r2SCAN+rVV10 with HSE06 band edges run on Pca2₁ CoAsS (010)/Pnma CaZrO₃ (010) heterostructure finished: valence band offset E_v(CoAsS) − E_v(CaZrO₃) = 1.36 eV, conduction band offset E_c(CoAsS) − E_c(CaZrO₃) = -2.48 eV
r2SCAN+rVV10 with HSE06 band edges run on Fm-3m YN(100) on I4/mmm Ba2HfS4(001) finished: valence band offset E_v(YN) − E_v(Ba₂HfS₄) = 1.02 eV, conduction band offset E_c(YN) − E_c(Ba₂HfS₄) = 0.46 eV
r2SCAN+rVV10 run on F-43m CdS(110) on F-43m ZnTe(110) finished: valence band offset E_v(CdS) − E_v(ZnTe) = -1.21 eV
r2SCAN+rVV10 with HSE06 band edges run on F4̄3m InAs (110)/P4̄m2 InGaSb₂ (100) [zincblende (110)] heterostructure, coincidence cell 3 (remark: this method missed its lab check) finished: valence band offset E_v(InAs) − E_v(InGaSb₂) = -0.66 eV, conduction band offset E_c(InAs) − E_c(InGaSb₂) = -0.48 eV
r2SCAN+rVV10 with HSE06 band edges run on I4mm BaSrTi₂O₆ (100) [perovskite (110)]/Cc Cu₂GeSe₃ (010) heterostructure finished: valence band offset E_v(BaSrTi₂O₆) − E_v(Cu₂GeSe₃) = -2.54 eV, conduction band offset E_c(BaSrTi₂O₆) − E_c(Cu₂GeSe₃) = 0.28 eV
r2SCAN+rVV10 with HSE06 band edges run on P2/c NiWO4(120) on P21 Te2O5(001) finished: valence band offset E_v(NiWO₄) − E_v(Te₂O₅) = 0.51 eV, conduction band offset E_c(NiWO₄) − E_c(Te₂O₅) = 1.06 eV
r2SCAN+rVV10 with HSE06 band edges run on Pnma SrH₂ (011)/P6₃/m Ba₄Ta₂O₉ (101̄0) heterostructure finished: valence band offset E_v(SrH₂) − E_v(Ba₄Ta₂O₉) = 0.88 eV, conduction band offset E_c(SrH₂) − E_c(Ba₄Ta₂O₉) = -0.51 eV
r2SCAN+rVV10 with HSE06 band edges run on P3121 Te(10-10) on P42/mnm SnO2(101) finished: valence band offset E_v(Te) − E_v(SnO₂) = 2.81 eV, conduction band offset E_c(Te) − E_c(SnO₂) = 0.37 eV
r2SCAN+rVV10 with HSE06 band edges run on P4₁2₁2 SiO₂ (001)/R3m InSe (0001) heterostructure finished: valence band offset E_v(SiO₂) − E_v(InSe) = -3.22 eV, conduction band offset E_c(SiO₂) − E_c(InSe) = 3.22 eV
HSE06 run on I4̄2d MgGeP₂ (110)/I4̄2d AgAlS₂ (110) heterostructure (remark: not checked against measurements) finished: valence band offset E_v(MgGeP₂) − E_v(AgAlS₂) = 0.87 eV, conduction band offset E_c(MgGeP₂) − E_c(AgAlS₂) = -0.23 eV
r2SCAN+rVV10 with HSE06 band edges run on P4₂/nmc HfO₂ (001)/Pm3̄m BaSnO₃ (100) heterostructure finished: valence band offset E_v(HfO₂) − E_v(BaSnO₃) = -0.95 eV, conduction band offset E_c(HfO₂) − E_c(BaSnO₃) = 2.77 eV
r2SCAN+rVV10 with HSE06 band edges run on F4̄3m HfPdSn (100)/P2₁/c La₂SiO₅ (010) heterostructure finished: valence band offset E_v(HfPdSn) − E_v(La₂SiO₅) = 3.68 eV, conduction band offset E_c(HfPdSn) − E_c(La₂SiO₅) = -1.98 eV
r2SCAN+rVV10 with HSE06 band edges run on P63mc InN(10-10) on R-3 CaPtF6(01-12) finished: valence band offset E_v(InN) − E_v(CaPtF₆) = 2.42 eV, conduction band offset E_c(InN) − E_c(CaPtF₆) = -1.55 eV
HSE06 run on F4̄3m GaAs (111)B/F4̄3m InP (111)A heterostructure, coincidence cell 3 (remark: not checked against measurements) finished: valence band offset E_v(GaAs) − E_v(InP) = 0.37 eV, conduction band offset E_c(GaAs) − E_c(InP) = 0.32 eV; vs experiment: the interface of InP with GaAs: conduction band offset = 0.43 eV (in size)
r2SCAN+rVV10 with HSE06 band edges run on P4̄m2 Si₃Ge (110) [diamond structure (100)]/I4̄2d MgGeP₂ (100) heterostructure, coincidence cell 2 (remark: not checked against measurements) finished: valence band offset E_v(Si₃Ge) − E_v(MgGeP₂) = 0.66 eV, conduction band offset E_c(Si₃Ge) − E_c(MgGeP₂) = -0.60 eV
r2SCAN+rVV10 with HSE06 band edges run on P63/mmc InGaO3(10-10) on P3121 BiPO4(0001) finished: valence band offset E_v(InGaO₃) − E_v(BiPO₄) = -0.62 eV